Computed values

At the DFT-LDA level, Hf2CuNi (Amm2, no. 38) (fixed Hf2PtNi cell) shows a near-Fermi-level density of states (DOS, window half-width ≈ 0.2 eV) of 1.042 states/eV per atom and a mean carrier speed at the Fermi energy of 2.205 10⁵ m/s.
At the DFT-LDA level, TaNbMo2 (P4/mmm) shows a near-Fermi-level density of states (DOS, window half-width ≈ 0.2 eV) of 0.574 states/eV per atom and a mean carrier speed at the Fermi energy of 7.655 10⁵ m/s.